Formula; Space group; System; Functional; Result
Fe₂Ga₃Al₃; No. 10; ε_biax = +1.5% in the (001) plane, all other strains zero; PET-OMat-S (machine-learned potential); "energy relative to the unstrained cell 5.352 meV/atom; mean in-plane stress, positive in tension 3.503 GPa"
Ga₃AlAsSb₃; No. 160; (0001) in-plane biaxial strain of +1.5%; PET-MAD-S 1.6+D3(BJ) (machine-learned potential); "energy relative to the unstrained cell 4.903 meV/atom; mean in-plane stress, positive in tension 1.867 GPa"
SiO₂; No. 180; (101̄0) in-plane biaxial strain of +0.8%; Tersoff (force field); "energy relative to the unstrained cell 0.859 meV/atom; mean in-plane stress, positive in tension 1.208 GPa"
B2 TiZn; -; ε_biax = +1.6% in the (001) plane, all other strains zero; GGA-PBE; "energy relative to the unstrained cell 4.472 meV/atom; mean in-plane stress, positive in tension 3.627 GPa"
Co₅Cu; No. 187; (0001) in-plane biaxial strain of +3%; SevenNet-0 (machine-learned potential); "energy relative to the unstrained cell 25.47 meV/atom; mean in-plane stress, positive in tension 12.06 GPa"
GeSiN₂O; No. 4; uniaxial strain ∥ [010]: +2%, transverse dimensions constant; PET-OMAD-S (machine-learned potential); "energy relative to the unstrained cell 4.436 meV/atom; uniaxial stress, positive in tension 5.383 GPa"
Zr₂HfTaGe₄; No. 47; (010) in-plane biaxial strain of +1%; PET-OMAD-S (machine-learned potential); "energy relative to the unstrained cell 3.531 meV/atom; mean in-plane stress, positive in tension 3.065 GPa"
SrF2; Pnma; +2.4% shear strain between [001] and [010]; GGA-PBE; "energy relative to the unstrained cell 0.168 meV/atom; shear stress 0.145 GPa"
cubic Hf3N4; I-43d; -2% biaxial strain in the (111) plane; PET-MAD-S 1.6 (machine-learned potential); "energy relative to the unstrained cell 10.61 meV/atom; mean in-plane stress, positive in tension -8.105 GPa"
beta-MnO2; P42/mnm; +2.4% biaxial strain in the (001) plane; MACE-MPA-0 (machine-learned potential); "energy relative to the unstrained cell 8.345 meV/atom; mean in-plane stress, positive in tension 5.383 GPa"
HfZrO₄; No. 59; -1% [100] uniaxial strain; SevenNet-0 (machine-learned potential); "energy relative to the unstrained cell 0.717 meV/atom; uniaxial stress, positive in tension -2.002 GPa"
zinc-blende SiC; -; (001) in-plane biaxial strain of -3%; MACE-MPA-0+D3(BJ) (machine-learned potential); "energy relative to the unstrained cell 22.46 meV/atom; mean in-plane stress, positive in tension -11.97 GPa"
ScAlN₂; No. 123; (001) in-plane biaxial strain of -2%; PET-MAD-S 1.6 (machine-learned potential); "energy relative to the unstrained cell 12.65 meV/atom; mean in-plane stress, positive in tension -10.75 GPa"
Co₄GeSi₃; No. 146; -2% [11̄00] uniaxial strain; GGA-PBE; "energy relative to the unstrained cell 4.105 meV/atom; uniaxial stress, positive in tension -5.779 GPa"
WCrN; No. 129; +2% [110] uniaxial strain; PET-OMat-S (machine-learned potential); "energy relative to the unstrained cell 8.295 meV/atom; uniaxial stress, positive in tension 11.99 GPa"
TaW7; C2/m; -2.25% biaxial strain in the (001) plane; GFN1-xTB (tight binding); "energy relative to the unstrained cell 38.07 meV/atom; mean in-plane stress, positive in tension -17.31 GPa"
Mn₃Fe₃Ga₂; No. 38; (010) in-plane biaxial strain of -1.5%; SevenNet-0 (machine-learned potential); "energy relative to the unstrained cell 2.862 meV/atom; mean in-plane stress, positive in tension -2.410 GPa"
pyrochlore Bi2Sn2O7; Fd-3m; +4.5% biaxial strain in the (001) plane, other dimensions held; PET-OMat-S (machine-learned potential); "energy relative to the unstrained cell 55.84 meV/atom; mean in-plane stress, positive in tension 12.75 GPa"
MgZn₂O₃; No. 36; ε_biax = +3% in the (001) plane, all other strains zero; GGA-PBE; "energy relative to the unstrained cell 18.34 meV/atom; mean in-plane stress, positive in tension 7.685 GPa"
Ag2HgI4; I-4; +2.4% biaxial strain in the (001) plane, other dimensions held; PET-OMat-S (machine-learned potential); "energy relative to the unstrained cell 3.217 meV/atom; mean in-plane stress, positive in tension 0.501 GPa"
3R-CuRhO₂; -; +2.25% shear, axes [0001] and [11̄00]; SevenNet-0 (machine-learned potential); "energy relative to the unstrained cell 0.371 meV/atom; shear stress 0.433 GPa"
Sn₂Si₃C₄Ge; No. 8; (001) in-plane biaxial strain of +3%; r2SCAN+rVV10; "energy relative to the unstrained cell 24.35 meV/atom; mean in-plane stress, positive in tension 8.548 GPa"
InAlMgO₄; No. 160; +3% shear, axes [112̄0] and [0001]; GGA-PBE; "energy relative to the unstrained cell 2.268 meV/atom; shear stress 2.094 GPa"
Ge₇Si; No. 156; (0001) in-plane biaxial strain of -1%; MACE-MPA-0 (machine-learned potential); "energy relative to the unstrained cell 2.505 meV/atom; mean in-plane stress, positive in tension -1.779 GPa"